With r²SCAN+rVV10, we obtain for barium gallium carbide (BaGa$_4$C$_5$) (P$\bar{1}$, triclinic) a formation energy of -0.19 eV atom⁻¹. With DFT (r2SCAN), we obtain for IrIn$_2$ intermetallic (Fddd, orthorhombic) a formation energy of -0.25 eV atom⁻¹. Calculations on VCu$_2$Bi intermetallic (P2$_1$/c, monoclinic) with r²SCAN+rVV10 yield a formation energy of 0.06 eV atom⁻¹. Calculations on Rh$_3$Sc$_3$P$_2$S (P$\bar{6}$2m, hexagonal) with DFT (r2SCAN) yield a formation energy of -1.34 eV atom⁻¹. With r²SCANh, we obtain for mercury nickel oxide (HgNi$_3$O$_4$) (P$\bar{3}$m1, trigonal) a formation energy of -1.18 eV atom⁻¹. With r²SCAN+U, we obtain for CrO$_5$P (P4$_2$/mbc, tetragonal) a formation energy of -2.07 eV atom⁻¹. With DFT (r2SCAN), we obtain for Mg$_2$Si$_2$B$_3$F$_{21}$ (P3, trigonal) a formation energy of -3.29 eV atom⁻¹. Calculations on barium lanthanum nickel arsenide (Ba$_2$La$_2$NiAs$_4$) (P6$_3$/mmc, hexagonal) with DFT (r2SCAN) yield a formation energy of -1.28 eV atom⁻¹. Calculations on Mo$_3$Mn intermetallic (P4/mmm, tetragonal) with DFT (r2SCAN) yield a formation energy of 0.10 eV atom⁻¹. With DFT (r2SCAN), we obtain for MnPdPt intermetallic (P4/mmm, tetragonal) a formation energy of -0.53 eV atom⁻¹. Calculations on BaKr$_2$F$_6$ (C2/m, monoclinic) with DFT (r2SCAN) yield a formation energy of -1.39 eV atom⁻¹. Calculations on strontium germanide (Sr$_6$Ge) (P2$_1$/m, monoclinic) with DFT (r2SCAN) yield a formation energy of -0.26 eV atom⁻¹. With r²SCAN+rVV10, we obtain for CaPbMgSnTe4 (Pmmm) a formation energy of -0.88 eV atom⁻¹. Calculations on AgAlTi2O6 (Immm) with DFT (r2SCAN) yield a formation energy of -2.81 eV atom⁻¹. With r²SCAN+rVV10, we obtain for BaTiB$_2$O$_6$ (P$\bar{3}$1c, trigonal) a formation energy of -3.09 eV atom⁻¹. With DFT (r2SCAN), we obtain for cesium lithium fluoride (CsLiF$_2$) (I4/mcm, tetragonal) a formation energy of -2.84 eV atom⁻¹. Calculations on Sn$_2$SiO$_4$ (R$\bar{3}$, rhombohedral) with r²SCAN+rVV10 yield a formation energy of -1.98 eV atom⁻¹. With r²SCAN+rVV10, we obtain for cobalt titanium telluride (CoTi$_2$Te$_5$) (P$\bar{3}$m1, trigonal) a formation energy of -0.64 eV atom⁻¹. With r²SCAN+U, we obtain for Ti$_2$CrMn$_2$Li$_5$O$_{10}$ (C2/m, monoclinic) a formation energy of -2.53 eV atom⁻¹. Calculations on strontium ruthenium niobium oxide (Sr$_2$RuNbO$_6$) (P$\bar{6}$2c, hexagonal) with DFT (r2SCAN) yield a formation energy of -2.69 eV atom⁻¹. With r²SCAN+rVV10, we obtain for scandium selenide (Sc$_2$Se$_3$) (Immm, orthorhombic) a formation energy of -1.95 eV atom⁻¹. With DFT (r2SCAN), we obtain for lead yttrium zirconium oxide (PbY$_2$ZrO$_6$) (R3, rhombohedral) a formation energy of -3.23 eV atom⁻¹. Calculations on cobalt sulfide (CoS) (P6$_3$mc, hexagonal) with r²SCAN+rVV10 yield a formation energy of -0.47 eV atom⁻¹. In experiments on CoS (P63/mmc), the formation enthalpy is -82.8 kJ/mol. With r²SCAN+rVV10, we obtain for MgSiO$_5$C (P2$_1$, monoclinic) a formation energy of -2.37 eV atom⁻¹. Calculations on palladium osmium sulfide (PdOsS$_3$) (P2$_1$/c, monoclinic) with r²SCAN+rVV10 yield a formation energy of -0.30 eV atom⁻¹. Calculations on Ti$_5$Zr$_3$Fe$_3$Li$_4$Na$_9$O$_{27}$ (P1, triclinic) with DFT (r2SCAN) yield a formation energy of -2.63 eV atom⁻¹. Calculations on MnCo$_3$ intermetallic (Immm, orthorhombic) with DFT (r2SCAN) yield a formation energy of -0.12 eV atom⁻¹. Calculations on AgInS2 (R3m) with DFT (r2SCAN) yield a formation energy of -0.52 eV atom⁻¹. With r²SCAN+rVV10, we obtain for copper cobalt chromium telluride (CuCoCr$_2$Te$_6$) (P3m1, trigonal) a formation energy of -0.30 eV atom⁻¹. With r²SCAN+U, we obtain for CaNiIn2O5 (C2/m) a formation energy of -2.07 eV atom⁻¹. Calculations on CuBaSeS (Cmce, orthorhombic) with DFT (r2SCAN) yield a formation energy of -1.26 eV atom⁻¹. Calculations on niobium iron germanide (Nb$_2$Fe$_3$Ge) (P6$_3$/mmc, hexagonal) with r²SCAN+rVV10 yield a formation energy of -0.25 eV atom⁻¹.